First-principles data

According to DFT (r2SCAN), Al on Nb's site in ferroelectric LiNbO3 [R3c] (remark: this charge state isn't settled) has a shortest Al–O separation, defect charge +4 of 1.76 angstrom, a Δr(Al) from the lattice site, q = +4 of 0.46 angstrom, a shortest Al–O separation, defect charge +3 of 1.73 angstrom, a Δr(Al) from the lattice site, q = +3 of 0.68 angstrom, a shortest Al–O separation, defect charge +1 of 1.77 angstrom and a Δr(Al) from the lattice site, q = +1 of 0.54 angstrom. At the RPBE-D3//r2SCAN+rVV10 level, Ta(NMe2)5 adsorbed on hydroxylated monoclinic HfO2(-111), with 2.3 terminal OH and 2.3 bridging OH per nm² (coverage 0.76 per nm², reacted: TaC10H31N5 (with H from the surface, on Hf and O)) (remark: not checked against measurements; other products may be lower) shows a reactive adsorption energy from the gas (negative if exothermic) of -2.07 eV. According to r2SCAN molecular dynamics, the recoil ejection of Si from the surface of bare α-quartz SiO2(0001), closed by siloxane bridges (kick along the outward normal to the Si atom, which has 4 Si-O bonds to the surface and lies 0.63 Å below the highest atom, 1.44 nm² cell at 0 K, one trajectory after a recoil of 26.31 eV) has a kinetic energy of Si along the surface normal at t = 37.79 fs of 4.49 eV, a kinetic energy of Si along the surface normal at t = 48.19 fs of 3.23 eV, a kinetic energy of Si along the surface normal at t = 58.22 fs of 2.48 eV, a kinetic energy of Si along the surface normal at t = 71.94 fs of 1.98 eV and a kinetic energy of Si along the surface normal at t = 84.36 fs of 1.78 eV. At the RPBE level, the fcc Rh(111)/O/fcc Rh(111) junction with 3.6 O atoms per nm² (listed from the bottom up, close-packed rows parallel, the two leads aligned) (remark: the same calculation in r2SCAN missed its lab check; an idealized interface) shows a work of separation for the easiest cleavage plane of 2.45 J/m². According to CCSD(T)//ωB97X-D3(BJ), the gas-phase silylation Si(CH3)3(N(CH3)2) + Si2H6 → CH3Si(CH3)2SiH3 + SiH3N(CH3)2 (remark: not checked against measurements) has an enthalpy change from reactants to products at 298 K of 16.3 kJ mol⁻¹. At the r2SCAN-D4//ωB97X-D3(BJ) level, MnBr(CO)4⁻ formation through loss of neutral CO in DEA to gaseous MnBr(CO)5 (remark: not checked against measurements) shows a reaction threshold energy from thermochemistry at 0 K of -1.31 eV. At the rev-vdW-DF2//r2SCAN+rVV10 level, the reaction Hf(NMe2)4 → C8H23HfN4* + H* (by C-H scission; Hf(NMe2)4 = tetrakis(dimethylamido)hafnium) at a full inhibitor layer of (dimethylamino)dimethyl(octyl)silane (bound by SiMe2(nOct)(NMe2) → SiC12H28N* + ½ H2; 1.3 per nm²), less one molecule per cell, on Cu(111) (clean surface) (1.48 nm² cell) (remark: not checked against measurements) shows a ΔE‡ relative to the separated reactants of -0.44 eV, an Ea from the adsorbed state of 0.76 eV and a reaction energy from the separated reactants to the adsorbed products of -0.61 eV. According to DFT (r2SCAN), a Ga atom (bonded to 4 O; 3.30 Å from the defect) at an O vacancy (charge +2; the missing O was bonded to 1 In, 1 Ga and 1 Zn; nearest metals Zn at 2.3 Å, In at 3.3 Å, Ga at 3.3 Å and In at 3.6 Å) in InGaZnO4 in a low-density amorphous state at 4.75 g/cm³ (remark: not checked against measurements; a learned potential made the glass; without the cell's charged background, about 0.2 eV higher per unit of positive charge; with the core hole its sign may differ) has a Ga 1s BE shift (initial state only) vs. mean Ga BE of the defect-free film of 0.12 eV and an initial-state contribution to the Ga 1s binding energy shift, referenced to the same atom with no defect present of 0.48 eV. According to RPBE//rev-vdW-DF2, Ti(cyclo[CCHCHCHCHCH])(C6H6) adsorbed on Si-terminated TiSi(210) (axes b < c < a) (remark: the same calculation in rev-vdW-DF2 missed its lab check) has a formation energy with Ti(s), CH4(g) and H2(g) as reference states of 15.11 eV. According to transition-state theory on rev-vdW-DF2//r2SCAN+rVV10, CF3COOH adsorbed on W(110) (clean surface) (1.13 nm² cell, gas at 10 Pa) (remark: this method missed its lab check on desorption) has a log10 of the equilibrium fractional coverage by the intact molecule at 250 °C, ignoring reactions of 0.0. At the harmonic transition-state theory on rev-vdW-DF2 level, the SiH3N(CH3)2* → SiH2N(CH3)2* + H* step on the Si-terminated IrSi(011) slab (axes b < a < c) (remark: this method missed its lab check on barriers; a pose with a barely broken bond is lower; it probably has a faster way to split; the saddle is mainly another motion than the bond's breaking) shows a base-10 logarithm of the forward reaction rate constant in s⁻¹ at 200 °C of 11.5, a base-10 logarithm of the forward reaction rate constant in s⁻¹ at 300 °C of 11.6 and a base-10 logarithm of the forward reaction rate constant in s⁻¹ at 400 °C of 11.6. At the ωB97M-V//ωB97X-D3(BJ) level, the gas-phase dissociation Si(SiH3)Cl3⁺ → Si(SiH3)Cl2⁺ + Cl (remark: not checked against measurements) shows a 0 K dissociation energy of 2.06 eV. According to r2SCAN+rVV10//rev-vdW-DF2, the H-transfer step from adsorbed SiH3OH to the Ru(0001) surface, SiH3OH* → SiH2OH* + H* (remark: the same calculation in rev-vdW-DF2 missed its lab check; it probably has a faster way to split; no saddle was found on the path; a reactant or product has no intact minimum) has an E_max of the proposed path vs. gas-phase reactant of -3.18 eV. According to r2SCAN molecular dynamics, the recoil ejection of NH from the surface of β-Si3N4(0001) with 6.0 Cl and 6.0 NH per nm² (kick along the outward normal to the group NH as a whole, which has 2 N-Si bonds to the surface and whose N lies 1.88 Å below the highest atom, 1.50 nm² cell at 0 K, one trajectory after a recoil of 11.86 eV) has a local moment μ(NH) (within atomic spheres, t = 150.34 fs) of 1.25 Bohr magnetons, a local moment μ(NH) (within atomic spheres, t = 190.84 fs) of 1.26 Bohr magnetons and a local moment μ(NH) (within atomic spheres, t = 222.34 fs) of 1.26 Bohr magnetons. According to DFT (LDA), a (111) superlattice of rock-salt MgO and BeO (3 and 1 cation planes in turn, stress-free, space group C2/m, pseudocubic axes a ≤ b ≤ c, single domain at 0 K and fixed strain) (remark: not checked against measurements; the rock-salt cell is probably only metastable; r2SCAN+rVV10 misses the rise in permittivity seen in real (Be,Mg)O films) has a k value normal to the layers between fields of ±1 MV/cm of 10.5, an induced polarization perpendicular to the layers at E = 1 MV/cm of 0.84 μC cm⁻² and an energy storage density at 1 MV/cm perpendicular to the layers of 0.42 J/cm³. At the DFT (r2SCAN) level, an O atom (bonded to 1 In and 3 Zn at 1.93 to 2.10 Å) in amorphous In-Zn oxide (In:Zn = 1:3) (defect-free, quenched sample 1) (remark: such values missed their lab check; a learned potential made the glass) shows a ¹⁷O quadrupolar coupling constant C_Q of -1.82 MHz and an electric field gradient asymmetry parameter of 0.83. According to HSE06 ΔSCF on r2SCAN+rVV10 geometries, a Co atom (bonded to 7 C) of intact adsorbed CoCp(CO)2 on amorphous Al2O3 with 7.2 OH per nm² (coverage 0.90 per nm²) (remark: not checked against measurements; one small patch, and a learned potential made the glass; the surface is metastable, as it has a lower form; less sure for a transition metal in a compound) has a core-level Co 2p3/2 binding-energy shift (relative to Co bonded to 7 C in gaseous CoCp(CO)2) of 0.16 eV. At the ωB97M-V without VV10//ωB97X-D3(BJ) level, gaseous SiPh(OMe)3 (name: trimethoxy(phenyl)silane) (remark: not checked against measurements) shows an orientationally averaged static electronic polarizability of 20.9 Å3. According to RPBE, an individual Rh atom on the (110) surface of Ir (remark: the same calculation in r2SCAN+rVV10 missed its lab check on barriers) has a lowest hopping diffusion barrier of 0.689 eV, a hopping diffusion barrier along the second easiest direction of 1.271 eV and an Ea for exchange with a surface atom of 1.164 eV. At the HSE06 on r2SCAN geometries level, an In atom (bonded to 5 O; 3.91 Å from the defect) at an O vacancy (charge 0; the missing O was bonded to 4 In; nearest metals In at 1.7 Å, In at 2.1 Å, In at 2.5 Å, In at 2.6 Å and Ga at 3.8 Å) in amorphous InGaO_x (In/Ga = 1/1) (remark: such values missed their lab check, which had only other elements; a learned potential made the glass; includes a lasting rearrangement of the glass) shows a quadrupole coupling constant C_Q of ¹¹⁵In of -276 MHz. According to ωB97M(2)//PBE0-D3(BJ), the gas-phase reaction WOBr4 + H2 → W(O)HBr3 + HBr (remark: not checked against measurements) has a reaction enthalpy change, ΔH_rxn (298 K) of 64.3 kJ mol⁻¹. According to harmonic transition-state theory on rev-vdW-DF2, CCCCC(ads) → CCCC(ads) + C(ads) on Si-terminated TaSi2(10-12) (remark: this method missed its lab check on barriers; the surface itself rearranges) has a base-10 logarithm of the forward reaction rate constant in s⁻¹ at 200 °C of -0.5, a base-10 logarithm of the forward reaction rate constant in s⁻¹ at 300 °C of 1.9, a base-10 logarithm of the forward reaction rate constant in s⁻¹ at 400 °C of 3.6 and a log10 of the reverse rate constant in s⁻¹ at 300 °C, per site at unit coverages of -1.1. According to optB86b-vdW, a 5-layer stack of MoS2 in AbA CaC BcB CbC BcB stacking (sites lettered from the bottom, anions in capitals) (remark: not checked against measurements) has a fixed lattice constant (a = a_monolayer) of 3.161 angstrom, an Eb per interface of 25.28 meV Å⁻², an electrostatic potential jump from the vacuum below to the vacuum above of 118.6 mV and a vertical electric polarisation P_2D (upwards taken as positive) of 1.050 pC/m. According to r2SCAN+rVV10 with HSE06 band edges + a hydrogenic model with r2SCAN's band mass, Mg on In's site in zinc-blende InAs [F-43m] (remark: spin-orbit coupling matters here, and is left out; this method missed its lab check) has a transition level ε(0/-1) measured from the VBM of 0.02 eV and a transition level ε(0/-1) measured down from the CBM of 0.40 eV.